DFT results

Ta3AsP2 (#44) by r2SCAN meta-GGA => density of electronic states g(E) within roughly 0.4 eV on either side of the Fermi level 0.167 states/eV per atom
HfZrMo2N4 (hafnium zirconium molybdenum nitride) (#187), (2,2) superlattice by DFT (PBE) => density of electronic states g(E) within roughly 0.4 eV on either side of the Fermi level 0.292 states/eV per atom
Ir-Pt compound IrPt (#166), (1,1) superlattice by PW91 => density of electronic states g(E) within roughly 0.4 eV on either side of the Fermi level 1.374 states/eV per atom
body-centered cubic V by r2SCAN meta-GGA => density of electronic states g(E) within roughly 0.4 eV on either side of the Fermi level 1.578 states/eV per atom
Hf2S2TeSe (#156), (1,1) superlattice by rev-vdW-DF2 (remark: doubtful) => density of electronic states g(E) within roughly 0.4 eV on either side of the Fermi level 0.158 states/eV per atom
Ti2MoWC2 (titanium molybdenum tungsten carbide) (#156), (1,1) superlattice by r2SCAN meta-GGA => density of electronic states g(E) within roughly 0.4 eV on either side of the Fermi level 0.433 states/eV per atom
Hf3Zr3O2 (hafnium zirconium oxide) (#150), (1,1) superlattice by DFT (PBE) => density of electronic states g(E) within roughly 0.4 eV on either side of the Fermi level 0.602 states/eV per atom
Mn-Co-Pt-Ni compound MnCoPt3Ni3 (#47), (2,2) superlattice by DFT (PBEsol) => density of electronic states g(E) within roughly 0.4 eV on either side of the Fermi level 1.171 states/eV per atom, spin polarization around the Fermi energy -28.39 %, largest local magnetic moment (spin contribution) 3.384 μ_B
Fe-Co-Pt-Ni compound FeCoPtNi (#47) by r2SCAN meta-GGA => density of electronic states g(E) within roughly 0.4 eV on either side of the Fermi level 0.524 states/eV per atom, spin polarization around the Fermi energy -48.92 %, largest local magnetic moment (spin contribution) 3.187 μ_B
HfZrTi2Nb2N6 (#156), (1,1) superlattice by r²SCAN+rVV10 => density of electronic states g(E) within roughly 0.4 eV on either side of the Fermi level 0.394 states/eV per atom
SnTeSe (#12) by PBE+D3(BJ) => density of electronic states g(E) within roughly 0.4 eV on either side of the Fermi level 0.454 states/eV per atom
SnSi2 (tin silicide) (#74) by DFT-LDA => density of electronic states g(E) within roughly 0.4 eV on either side of the Fermi level 0.138 states/eV per atom
TiCrCo2Sb2 (titanium chromium cobalt antimonide) (#160) by DFT (PBEsol) => density of electronic states g(E) within roughly 0.4 eV on either side of the Fermi level 0.540 states/eV per atom, spin polarization around the Fermi energy 93.37 %, largest local magnetic moment (spin contribution) 2.431 μ_B
Ca-Pb compound Ca3Pb (#221) by DFT (PBE) (remark: doubtful) => density of electronic states g(E) within roughly 0.4 eV on either side of the Fermi level 0.357 states/eV per atom
Hf2TiCrN4 (hafnium titanium chromium nitride) (#164), (1,1) superlattice by DFT-LDA => density of electronic states g(E) within roughly 0.4 eV on either side of the Fermi level 0.451 states/eV per atom, spin polarization around the Fermi energy 15.21 %, largest local magnetic moment (spin contribution) 2.064 μ_B
ZrMoGe2Si2 (#38) by DFT (PBE) => density of electronic states g(E) within roughly 0.4 eV on either side of the Fermi level 0.418 states/eV per atom
TaWN (tantalum tungsten nitride) (#166), (4,4) superlattice by DFT-LDA => density of electronic states g(E) within roughly 0.4 eV on either side of the Fermi level 0.526 states/eV per atom
TaNbC2 (tantalum niobium carbide) (#187) by DFT-LDA => density of electronic states g(E) within roughly 0.4 eV on either side of the Fermi level 0.743 states/eV per atom
HfZrTi2Si2Ge2 (Pm), 1 + 1 superlattice by r2SCAN meta-GGA => density of electronic states g(E) within roughly 0.4 eV on either side of the Fermi level 0.344 states/eV per atom
PtSeTe (P3m1) by rSCAN => density of electronic states g(E) within roughly 0.4 eV on either side of the Fermi level 0.293 states/eV per atom
Ti2TaNbCu2Ru2 (#25), (2,2) superlattice by DFT (PBEsol) => density of electronic states g(E) within roughly 0.4 eV on either side of the Fermi level 0.719 states/eV per atom
Pt2SSeTe2 (P3m1) by r2SCAN meta-GGA => density of electronic states g(E) within roughly 0.4 eV on either side of the Fermi level 0.278 states/eV per atom
Pd2GeSi (#31) by r²SCAN+D3(BJ) => density of electronic states g(E) within roughly 0.4 eV on either side of the Fermi level 0.247 states/eV per atom
Mn-Cu-Co-Sn compound Mn2CuCoSn2 (#187) by DFT (PBE) => density of electronic states g(E) within roughly 0.4 eV on either side of the Fermi level 0.720 states/eV per atom, spin polarization around the Fermi energy -38.34 %, largest local magnetic moment (spin contribution) 3.304 μ_B
LaYRh2As2 (lanthanum yttrium rhodium arsenide) (#44), (1,1) superlattice by LAK => density of electronic states g(E) within roughly 0.4 eV on either side of the Fermi level 0.487 states/eV per atom
HfZr2MoC4 (hafnium zirconium molybdenum carbide) (#8) by DFT-LDA => density of electronic states g(E) within roughly 0.4 eV on either side of the Fermi level 0.331 states/eV per atom
Sn (P63/mmc) by DFT (PBEsol) (remark: doubtful) => density of electronic states g(E) within roughly 0.4 eV on either side of the Fermi level 0.568 states/eV per atom
InGaNAs (#156) by WC => density of electronic states g(E) within roughly 0.4 eV on either side of the Fermi level 0.095 states/eV per atom
V2CAs MAX phase by MS2 => density of electronic states g(E) within roughly 0.4 eV on either side of the Fermi level 0.532 states/eV per atom
Cs2WBr3Cl3 (#166), (2,2) superlattice by r2SCAN meta-GGA (remark: doubtful) => density of electronic states g(E) within roughly 0.4 eV on either side of the Fermi level 0.803 states/eV per atom
Fe-Co-Pd-Ni compound FeCoPdNi (#47) by DFT (PBE) => density of electronic states g(E) within roughly 0.4 eV on either side of the Fermi level 0.760 states/eV per atom, spin polarization around the Fermi energy -59.19 %, largest local magnetic moment (spin contribution) 2.942 μ_B
hP12-WB2 (P63/mmc) by DFT (PBEsol) => density of electronic states g(E) within roughly 0.4 eV on either side of the Fermi level 0.264 states/eV per atom